amorphous SiO2 with 4.1 OH per nm², etch step (*O)SiF3 + HCl(g) + NH3(g) → *OH + NH3(g) + SiClF3(g) (HCl breaking the last Si-O back bond, with NH3 as the proton's relay; once the site has reacted with 2 HF), at the Si that starts bonded to F at 1.56, F at 1.57, F at 1.57 and O at 1.60 Å, whose 1.60 Å bond breaks, 1.45 nm² cell; r2SCAN+rVV10 (remark: one patch of a glass that a learned potential made; one site of one small amorphous model; the saddle covers only a later part of the step; the surface is metastable, as it has a lower form; so low a frequency is only rough); lower bound on the imaginary frequency of the transition state: 24 1/cm
hydrogen-terminated silicon (111) with one Si-H bond per top-layer atom, etch step (*Si)GeH3 + H2O(g) → *SiH + GeH3(OH)(g) (H2O breaking the last Ge-Si back bond), 1.15 nm² supercell; r2SCAN+rVV10 (remark: so low a frequency is only rough); lower bound on the imaginary frequency of the transition state: 142 1/cm
H-passivated Si(001)-(2×1), reaction Si2H6(g) + H* → Si2H5* + H2(g) (exchange with a surface group; the molecule's Si atom gives one of its own H atoms to the leaving group, and takes the surface's) at a surface Ge atom next to Ge, surface cell area 2.36 nm²; r2SCAN+rVV10; lower bound on the imaginary frequency of the transition state: 873 1/cm
β-Si3N4(0001) slab with 6.0 NH2 and 6.0 NH surface sites per nm², reaction N-SiH3* + NH2 → N-SiH2* + NH3 (hydrogen abstraction by a radical; following N-H* + SiH3(NiPr2) → N-SiH3* + HNiPr2; the grafted Si is bonded to one NH of the surface), 1.50 nm² surface cell; r2SCAN+rVV10 (remark: so low a frequency is only rough); lower bound on the imaginary frequency of the transition state: 55 1/cm
GaN(10-10) passivated with a single OH on every outermost Ga and a single H on every outermost N, etch step *Ga + *NH + HCl(g) + H2O(g) → *Ga-Cl + *NH-H + H2O(g) (HCl splitting its H-Cl bond over Ga and NH, with H2O as the proton's relay), 0.99 nm² supercell; r2SCAN+rVV10 (remark: so low a frequency is only rough); lower bound on the imaginary frequency of the transition state: 56 1/cm
hydroxylated monoclinic ZrO2(-111), with 4.5 bridging OH per nm², reaction Mo(PhEt)2 → Mo(PhEt)* + PhEt (Mo(PhEt)2 = bis(ethylbenzene)molybdenum), 1.33 nm² cell; r2SCAN+rVV10; lower bound on the imaginary frequency of the transition state: 40 1/cm; ZPE correction to ETS (reference: separated reactants): -0.02 eV
bare anatase TiO2(101), etch step *TiBr2 + HBr(g) → *TiBr2-Br + H (on 1 O) (HBr splitting its H-Br bond; once the site has reacted with 2 HBr), 1.16 nm² cell; r2SCAN+rVV10 (remark: the reference surface relaxed to a lower form; the saddle covers only a later part of the step; the site starts with other ligands than the equation's; so low a frequency is only rough); lower bound on the imaginary frequency of the transition state: 127 1/cm
H-covered 4H-SiC(0001), reaction NH2(g) + H* → NH3(g) (abstraction by a radical) at a surface Si atom, 0.98 nm² cell; r2SCAN+rVV10 (remark: so low a frequency is only rough); lower bound on the imaginary frequency of the transition state: 186 1/cm
a-HfO2 with an OH site density of 6.7 sites/nm², reaction O-H* + BuCCH → O-(BuCCH·H)* (BuCCH = 1-hexyne), 1.19 nm² surface unit cell; r2SCAN+rVV10 (remark: one patch of a glass that a learned potential made); lower bound on the imaginary frequency of the transition state: 309 1/cm